LDA predicts that Hf3TiCN3 (P4/mmm) (on the lattice of Hf3ZrCN3) has an electronic DOS in a window of about ±0.2 eV centered on the Fermi energy of 0.325 states/eV per atom.
r²SCAN-L predicts that ordered Ga<sub>0.25</sub>In<sub>0.75</sub>As (P2/m) (at 1.5 GPa) has an electronic DOS in a window of about ±0.2 eV centered on the Fermi energy of 0.379 states/eV per atom.
PBEsol predicts that CuZnGe (F-43m) has an electronic DOS in a window of about ±0.2 eV centered on the Fermi energy of 0.304 states/eV per atom, a Fermi-surface average of v<sub>F</sub> of 10.96 10⁵ m/s, a Hill shear modulus of 30.04 GPa, an aggregate Young's modulus Y (VRH) of 81.86 GPa, an elastic modulus C<sub>11</sub> of 124.7 GPa and an elastic modulus C<sub>12</sub> of 86.36 GPa.
HSE06 predicts that Y2IrSi (Amm2) (+2% uniaxial strain along [001], other dimensions held) has an electronic DOS in a window of about ±0.2 eV centered on the Fermi energy of 0.476 states/eV per atom, a Fermi-surface average of v<sub>F</sub> of 3.817 10⁵ m/s, an E<sub>strained</sub> − E<sub>unstrained</sub> of 3.507 meV per atom and a uniaxial stress (+ tensile, − compressive) of 2.475 GPa.